Simulation summary

* cobalt gold copper antimonide Co2Au2CuSb in P-6m2: SevenNet-l3i5 (machine-learned potential) elastic tensor component C11 225.9 GPa, elastic tensor component C12 168.3 GPa, elastic tensor component C13 115.9 GPa, elastic tensor component C33 163.4 GPa, elastic tensor component C44 -28.61 GPa
* lithium strontium chromium oxide Li2SrCrO4 in I-42m: SevenNet-l3i5 (machine-learned potential) volume per atom 12 Å3/atom